amorphous InGaZnO4 of low density (5.24 g/cm³), O atom (bonded to 3 In; 3.42 Å from the defect) at an O vacancy (charge +2; the missing O was bonded to 1 In, 1 Ga and 1 Zn; nearest metals In at 2.5 Å, Zn at 2.7 Å, Ga at 2.8 Å, Zn at 3.0 Å and In at 3.1 Å) by LAK on r²SCAN geometries (remark: such values missed their lab check; a learned potential made the glass) -> quadrupole coupling C_Q of ¹⁷O -4.01 MHz
a-SiO₂ (4.1 OH/nm²), reaction O-H* + AlMe2(OiPr) → O-AlMe(OiPr)* + CH4 (AlMe2(OiPr) = isopropoxodimethylaluminium) at a full inhibitor layer of (dimethylamino)trimethylsilane (bound by SiMe3(NMe2) + H* → SiC3H9* + C2H7N; 2.8 per nm²), less one molecule per cell,, 10 Pa gas pressure, 1.45 nm² cell by transition-state theory on rev-vdW-DF2//r²SCAN+rVV10 (remark: not checked against measurements; an unconfirmed saddle; one patch of a glass that a learned potential made; the slab has a lower form; with estimated vibrations) -> log10 of the rate constant of the reaction from the adsorbed state in s⁻¹ (250 °C) 6.8